Computed values

Formula & Symmetry & Case & Method & Remark & Result \\
\hline
zinc-blende SiC & - & P$_{\mathrm{Si}}$-H$_{\mathrm{i}}$ associate, 3C polytype, charge +1, spin 1/2, about C3v symmetry, nucleus: Si with 4 C at 1.86 to 1.92 Å, 2.66 Å from the atom with the most spin, mean of 3 alike & DD-PBE0 on HSE06 geometries & this charge is never the stable one & net spin on the atom (in its Voronoi cell) 0.033 electrons \\
pristine β-Si$_3$N$_4$(0001) & - & Xe atom (bonded to Si of the surface) of reacted XeF2 (split into Xe (on Si) and 2 × F (on Si)), coverage 0.67 per nm² & HSE06 ΔSCF on r2SCAN+rVV10 geometries & not checked against measurements; the surface is metastable, as it has a lower form; other products may be lower; less sure, as electrons probably drifted into a level that the hole pulls down & core-level Xe 3d5/2 binding-energy shift (relative to Xe bonded to 2 F in gaseous XeF2) -2.92 eV \\
w-AlN & - & B$_{\mathrm{Al}}$-Ga$_{\mathrm{Al}}$ associate, charge +1, C1 symmetry & HSE06 at r2SCAN's lattice & - & mean distance from B to 3 N neighbours (for the defect's B) 1.523 Å \\
amorphous HfO2 with 6.7 OH per nm² & - & band of the antisymmetric Hf-O stretch of O bonded to two Hf (mixed with the antisymmetric Hf-O stretch of OH bonded to two Hf; one mode per cell) at the reacting site after the step O-H* + O-HfCl3* → (O)2HfCl2* + HCl (earlier: HfCl4 binds at O-H and loses Cl as HCl), 1.2 nm² cell & rev-vdW-DF2 & such values missed their lab check in r2SCAN+rVV10; one small patch, and a learned potential made the glass; the product may have lower forms & harmonic wavenumber 646 cm-1 \\
aqueous cleavage of the Si-O bond of SiF2-O in the ring SiF2O(SiH2O) (a cluster model of strained SiO2) by F⁻ & - & 3 further explicit waters, etchant at 1 mol/L, associative path & r2SCAN-D4/SMD//B3LYP-D4 & this method missed its lab check; the change with temperature is unreliable; rough, as its top isn't a saddle & log10 of the Eyring rate per bond in s⁻¹ (80 °C, 1 mol/L of etchant) 6.9 \\
gas-phase ion-pair formation e⁻ + Co(acac)(C4H6) → Co(acac)⁻ + 1,3-C4H6⁺ + e⁻ & - & acac: acetylacetonato, ligand: butadiene & ωB97M-V//ωB97X-D3(BJ) & not checked against measurements; spin-contaminated & thermochemical threshold energy at 0 K 10.33 eV \\
bixbyite In2O3 & Ia-3 & Be on In's site, charge 0, spin 1/2, on the In site with 6 O at a mean 2.19 Å, about C1 symmetry, nucleus: O with 4 In at 2.16 to 2.28 Å, 2.62 Å from the atom with the most spin & r2SCAN on HSE06 geometries & a lower, rearranged state exists; in a test radical the isotropic part was over 25% off the all-electron value & isotropic ¹⁷O hyperfine coupling a -21.5 MHz; axial ¹⁷O hyperfine coupling b (A∥ = a + 2b) -21.6 MHz \\
Si self-diffusion along the Σ11 (113)[1-10] symmetric tilt grain boundary in diamond-cubic Si & - & charge 0 & DD-PBE0 & not checked against measurements & activation energy including any defect formation (along [1-10]) 2.71 eV; activation energy including any defect formation (along [33-2]) 2.77 eV \\
polar o-ZrO$_2$ with 6.25% of the cations replaced by In and 1.56% of the O sites left vacant as compensation & - & (001) film at +2% biaxial strain, one quasi-random Zr30In2O63 cell, uniform polarization reversal with oxygen crossing the cation planes, through Pbcm & r²SCAN & not checked against measurements & switching barrier 167.6 meV per formula unit; energy of the reversed state relative to the start, with the dopants left in place 11.5 meV per formula unit; spontaneous polarization (half the charge switched along c) 72.1 μC/cm² \\
C on Si's site near the interface of SiO2 on Si(001) (model 3) & - & 1.4 Å into the amorphous SiO2 from interface 2, at a site bonded to 4 O, Fermi level at the VBM of Si, against graphite and Si & HISS & one site in one model; not checked against measurements & formation energy (charge 0) 7.88 eV; formation energy (charge -1) 10.89 eV \\
CaF2 & Fm-3m & vacancy of Ca next to interstitial H, charge -1, C2v symmetry, local vibrational mode: the 2nd highest of 4, an asymmetric F-H-F stretch & r²SCAN & - & isotope shift of the harmonic wavenumber (D in place of the defect's H) -347.1 cm-1; harmonic H/D wavenumber ratio (D in place of the defect's H) 1.379 \\
2×1 reconstructed Si$_{0.5}$Ge$_{0.5}$(100) surface, each dimer atom bearing one H, with O added at a density of 19.6 per square nanometre & - & recoil ejection of H from the surface, kick along the outward normal to the H atom, which has 1 H-O bond to the surface and lies 0.63 Å below the highest atom, 1.22 nm² cell at 0 K & r2SCAN molecular dynamics & not checked against measurements & threshold recoil energy 5.52 eV; ratio of the threshold recoil energy to the frozen-atom removal energy 1.06 \\
InGaZnO$_4$ (amorphous) & - & reaction Zn-O + H2 → Zn-H + H-O of one molecule with one Zn-O bond, at one 2.05 Å bond picked for a low transition state, with the attacked Zn bonded to 4 O, and the leaving O to 2 Ga and 2 Zn at angles of 99°, 113° and 126° to the bond & PBE0-D3(BJ) on r2SCAN+rVV10 geometries & a learned potential made the glass & theoretical gap of the cell at Γ (before the molecule comes) 3.34 eV; theoretical gap of the cell at Γ (with the molecule beside it, before it reacts) 3.41 eV \\
diffusion of the pair of substitutional P and a vacancy on Ni sites along the Σ9 (221)[1-10] symmetric tilt grain boundary in CsCl-type NiAl & - & - & RPBE & not checked against measurements; a path might leave an antisite behind; a lower path may exist & migration barrier (along [11-4]) 2.34 eV; migration barrier in the easiest direction minus the bulk's 0.01 eV; migration barrier in the easiest direction minus the bulk's, plus the segregation energy -1.60 eV \\
gas-phase ion-pair formation e⁻ + SiBr(NMe2)2 → SiBr(NMe2)⁻ + NMe2⁺ (rearranged) + e⁻ & - & - & PBE0-D3(BJ)//ωB97X-D3(BJ) & not checked against measurements & thermochemical threshold energy at 0 K 7.37 eV \\
amorphous 5:1:6 indium-gallium-zinc oxide & - & Zn atom (with a share of the trapped electrons; neighbours O at 1.93, 2.08 and 2.13 Å; nearest metal Zn at 2.46 Å; 1.64 Å from the defect) at an O vacancy with one H 2.7 Å away (charge -1; as H on metal; the missing O was bonded to 1 In and 3 Zn; the metals nearest to the vacant site are Zn at 1.6 Å, Zn at 1.8 Å, In at 2.0 Å, Zn at 2.2 Å and Zn at 3.1 Å) & LAK ΔSCF on r2SCAN geometries & not checked against measurements; a learned potential made the glass; it may ionize in a larger cell; metals trap two of the electrons, and in HSE06 such forms are almost never as stable as charge +1; without the cell's charged background, about 0.2 eV higher per unit of positive charge & core-level Zn 2p binding-energy shift (relative to its element's mean in the defect-free film) -0.28 eV \\
solid V(C9H18N)4 (C9H18N has SMILES CC(C)(C)C(=[N-])C(C)(C)C) & - & molecular crystal, space group Pnna, 4 formula units per primitive cell & rev-vdW-DF2 & - & density 1.071 g/cm³; shortest lattice constant 15.020 Å; middle lattice constant 15.374 Å; longest lattice constant 16.440 Å \\
regular Si-O bond near the interface of SiO2 on relaxed Si0.25Ge0.75(001) & - & 2.1 Å into the amorphous SiO2 from interface 1, total charge 0, reaction: among the atoms of Si-O + H2, a step that breaks Si-O and H-H and forms Si-H and O-H & r2SCAN+rVV10 + transition-state theory with a kT/h prefactor & one path at one site in one model; a more direct path may be much lower; not checked against measurements & log10 of the zero-point-corrected forward rate per second (at 125 °C) -27.0; log10 of the zero-point-corrected forward rate per second (at 400 °C) -10.5; log10 of the zero-point-corrected reverse rate per second (at 125 °C) -0.5; log10 of the zero-point-corrected reverse rate per second (at 400 °C) 5.2 \\
Ge-I & - & Ta$_{\mathrm{Ge}}$, charge +1, Ta relaxed off the site, like an interstitial beside a vacancy, no free-carrier scattering, 1e20 defects/cm³ & r2SCAN + T-matrix and Boltzmann transport & this method missed its lab check on dopants that give free carriers & lattice thermal conductivity at 300 K (free paths limited by boundaries to 20 nm) 5.05 W/(m K); lattice thermal conductivity at 300 K (free paths limited by boundaries to 100 nm) 8.17 W/(m K); lattice thermal conductivity at 300 K (free paths limited by boundaries to 1000 nm) 13.4 W/(m K) \\
amorphous In-Zn-O with In:Zn = 5:1 & - & Zn atom (neighbours O at 1.87, 1.92, 1.96 and 2.21 Å; nearest metal Zn at 2.60 Å; 2.49 Å from the defect) at an O vacancy (charge +2; the missing O was bonded to 1 In and 2 Zn; nearest metals In at 2.2 Å, Zn at 2.3 Å, Zn at 2.5 Å, In at 3.2 Å and In at 3.7 Å) & HSE06 ΔSCF on r2SCAN geometries & not checked against measurements; a learned potential made the glass; without the cell's charged background, about 0.2 eV higher per unit of positive charge & core-level Zn 2p binding-energy shift (relative to its element's mean in the defect-free film) 0.45 eV \\
the aqueous cleavage of the B-O bond of B(OH)F-OSi(OH)3 (a cluster model of borosilicate glass) by water (helped by NH3) & - & 3 further explicit waters, etchant at 1 mol/L, associative path & ωB97M-V/SMD//B3LYP-D4 & this method missed its lab check & Gibbs energy of the reactant complex relative to the separated reactants (25 °C) 18.8 kJ/mol; Gibbs energy of the first transition state relative to the separated reactants (B-O forms, 25 °C) 23.6 kJ/mol; Gibbs energy of the first intermediate relative to the separated reactants (adduct, 25 °C) 6.7 kJ/mol; Gibbs energy of the second intermediate relative to the separated reactants (adduct, 25 °C) -30.3 kJ/mol; Gibbs energy of the third transition state relative to the separated reactants (B-O breaks, 25 °C) 23.8 kJ/mol; Gibbs energy of the product complex relative to the separated reactants (25 °C) 2.1 kJ/mol \\
a Si vacancy near the interface of SiO2 on 4H-SiC(11-20) & - & 3.8 Å into the 4H-SiC from interface 1, at a site bonded to 4 C, Fermi level at the VBM of 4H-SiC, against Si & HISS & one site in one model; the defect moves or rebonds away from this site; not checked against measurements & formation energy (charge +2) 4.15 eV; formation energy (charge +1) 5.43 eV; formation energy (charge 0) 7.78 eV \\
antiparallel MgBr$_2$/ZrSe$_2$ heterobilayer (MgBr$_2$ on top) sliding from AbC AcB to AbC BaC stacking & - & sites lettered from the bottom, anions in capitals, strained to a common lattice & LDA & not checked against measurements & lattice constant 3.726 Å; change in the electrostatic potential step (vacuum above minus below) -91.0 mV; switchable 2D polarization (half the magnitude of the change in the vertical dipole per area) 0.403 pC/m; sliding barrier (out of AbC AcB stacking) 19.30 meV per unit cell; sliding barrier per area (out of AbC AcB stacking) 1.605 meV/Å²; sliding barrier (out of AbC BaC stacking) 5.56 meV per unit cell \\
wurtzite GaN co-doped with Sr (8.33% of cation sites) and Zr (8.33% of cation sites) & - & stress-free, one quasi-random Ga40Sr4Zr4N48 cell & LDA & not checked against measurements & static permittivity perpendicular to c (at fixed strain) 11.32; static permittivity along c (at fixed strain) 13.23 \\